crystal, symmetry, case, functional, remark, electron affinity [eV], experiment
(100) InScN2 surface, "C2/m, No. 12", 6.8 Å thick, PBE, -, 2.56, -
CaMgC2N4, C2/m, "(010) surface, 3.4 Å film", PBE, -, 1.72, -
A-type Lu2O3, P-3m1, "(0001) surface, 17.3 Å film", PBEsol, -, 2.92, Lu2O3 (Ia-3): electron affinity 2 eV
(100) Y2Si3N4O3 surface, "P-421m, No. 113", 3.8 Å thick, PBE0@PBE, -, 1.70, -
SnSSe, "P3m1, No. 156", "2D slab, 3-layer stack", HSE06@PBE, doubtful, 5.03, -
(11-20) MgGeN2 surface, "P3m1, No. 156", 4.9 Å thick, PBE+D3, -, 4.42, -
(10-10) cinnabar-type CdTe surface, -, 13.1 Å thick, PBE+D3(BJ), -, 3.90, "CdTe (cubic, F-43m): electron affinity 4.4 eV"
MoWS2Se2, "Pm, No. 6", "2D slab, 2-layer stack", HSE06@PBE, -, 3.57, -
monoclinic GaAlO3, C2/m, "(110) surface, 5.8 Å film", HSE06@PBE, -, 3.63, -
stishovite (SiO2), "P42/mnm, No. 136", "(110) facet, 9.0 Å thick", RPBE, -, 4.17, SiO2 (phase not stated): electron affinity 0.9 eV
SrSbSe2F, "P4/nmm, No. 129", "2D slab, 1L", r²SCAN+D3(BJ), -, 4.77, -
(111) diamond cubic Sn surface, -, "slab thickness 3.8 Å, H-passivated", optB88-vdW, -, 4.72, -
SnSiO4, P-421m, "(100) surface, 8.9 Å film", HSE06@PBE, -, 5.27, -
MgZn4S5, -, "(11-20) film, about 8 Å thick (on the ordered crystal's own axes), with Se for the outermost S", PBE, -, 3.55, -
(010) GaInN2 surface, "Cm, No. 8", 6.7 Å thick, SCAN, -, 4.59, -
(11-20) AlGaNAs surface, "P3m1, No. 156", 5.3 Å thick, PBEsol, -, 4.21, -